[r2SCAN] amorphous ZrSiO4 with one added Ir atom, in charge state 0, mean value across supercells (remark: a learned potential made the glass): Bader charge of Ir (at the transition state of migration) = 0.19 e, net spin moment (at the transition state of migration) = 1 μB, distance from Ir to its nearest atom (at the transition state of migration) = 2.06 Å, strain energy of the glass (at the transition state of migration) = 1.01 eV
[harmonic transition-state theory on rev-vdW-DF2] reaction Hf(MeCp)N* → HfN* + (MeCp)* on Hf/N-terminated HfN(100) (remark: this method missed its lab check on barriers; DFT didn't follow the whole path): log10 of the forward rate constant in s⁻¹ (200 °C) = 1.8, log10 of the forward rate constant in s⁻¹ (300 °C) = 3.7, log10 of the forward rate constant in s⁻¹ (400 °C) = 5.0, log10 of the backward rate constant in s⁻¹ (300 °C, per site at unit coverages) = 8.2
[HSE06] cubic diamond (C), substitutional O atom paired with a substitutional B atom, ground-state configuration in each charge state: relaxation volume (charge +1, Fermi level at the valence band top) = 2.7 Å³, relaxation volume (charge +1, Fermi level at the conduction band bottom) = 3.6 Å³, slope of the formation energy with tensile biaxial strain in the (001) plane (charge +1, Fermi level at the valence band top) = -140 meV/%, slope of the formation energy with tensile strain under uniaxial stress along [110] (charge +1, Fermi level at the valence band top, minimum over orientations) = -77 meV/%, slope of the formation energy with tensile strain under uniaxial stress along [110] (charge +1, Fermi level at the valence band top, maximum over orientations) = -62 meV/%
[r2SCAN with semicore states] amorphous 2:3:1 indium-gallium-zinc oxide, O atom (bonded to 2 Ga and 1 Zn at 1.83 to 1.99 Å), quenched sample no. 4, free of defects (remark: such values missed their lab check; a learned potential made the glass): quadrupole coupling C_Q of ¹⁷O = 5.79 MHz
[optB88-vdW//rev-vdW-DF2] reaction Co(cyclo[C(CHCH3)CHCHCHCH])* → Co* + cyclo[C(CHCH3)CHCHCHCH]* on Co/Si-terminated CoSi2(110) (remark: the same calculation in rev-vdW-DF2 missed its lab check; the surface itself rearranges): activation barrier from the adsorbed reactant = 0.66 eV
[r2SCAN on HSE06 geometries] monoclinic ZrO2 in P21/c, Nb on Zr's site next to Si on Zr's site, charge 0, spin 1/2, about C1 symmetry, nucleus: O with 1 Si at 1.68 Å, 2 Zr at 2.36 to 2.82 Å and 1 Nb at 2.51 Å, 2.51 Å from the atom with the most spin: quadrupole coupling eQVzz/h of ¹⁷O = -5.05 MHz, net spin on the atom (in its Voronoi cell) = 0.014 electrons
[rev-vdW-DF2] a bilayer of ZrSSe (Se-Zr-S from the bottom) on SnSe2 in AbC BcA stacking, sites lettered from the bottom, anions in capitals, strained to a common lattice (remark: not checked against measurements; sensitive to the choice of valence shells): energy relative to AbC AbC stacking = 20.74 meV per unit cell, interlayer spacing between the facing atomic planes = 3.084 Å
[RPBE//rev-vdW-DF2] the reaction Si3H8* → SiH3SiH2* + SiH3* on Si-terminated PtSi(011) (axes b < a < c) precovered with 5.1 F per nm², 1.58 nm² cell (remark: it may split as it lands; the barrier may be too high, as the path starts above the reactants' lowest state; the surface itself rearranges; the layer rearranges into a higher form than its reference, and a lower one may exist; the reactant is unbound in this method, so this means little): activation barrier from the adsorbed reactant = 3.52 eV
[HSE06] Cl occupying the oxygen site in a-InGaZnO4, O site with d(O–Ga) = 1.86 Å, d(O–Zn) = 1.97 Å, d(O–In) = 2.21 Å in the defect-free cell (remark: a learned potential made the glass; not checked against measurements; one site in one model; includes a lasting rearrangement of the glass): reaction energy of filling the O vacancy (negative if favourable) (from ½Cl2, charge 0 when empty and +1 when filled, Fermi level at the conduction band minimum) = -1.90 eV, reaction energy of filling the O vacancy (negative if favourable) (from ½Cl2, charge +2 when empty and +1 when filled, Fermi level at the conduction band minimum) = -2.07 eV
[r2SCAN+rVV10] Y,H-codoped t-ZrO2 (P42/nmc) with 6.25% Y on the cation sublattice and 3.12% H on the anion sublattice, relaxed lattice parameters and positions (zero stress), one Zr30Y2O62H2 SQS, no configurational averaging: volume per cation site = 33.74 Å³
[HSE06-D3(BJ) on r2SCAN+rVV10 geometries] monolayer InS (GaSe type) on monolayer ZrSe2, antiparallel-stacked, AbC AccA, atomic planes listed from the bottom, A/B/C for anions, layers strained to share one in-plane unit cell (remark: not checked against measurements): electrostatic potential step (vacuum above minus below) = -28.4 mV
[r2SCAN] HfO2 in Pca21, N incorporated on the O sublattice, O sublattice position coordinated by 3 Hf atoms, mean separation 2.10 Å, total spin magnetization 1 μB (charge state 0), 0 μB (charge state -1), metastable state of the -1 defect (remark: such barriers missed their lab check, and real ones can be far lower): classical capture barrier from the configuration-coordinate curves (electron capture at charge 0) = 1.15 eV, Marcus capture barrier (electron capture at charge 0) = 1.11 eV, Marcus capture barrier (hole capture at charge -1) = 0.05 eV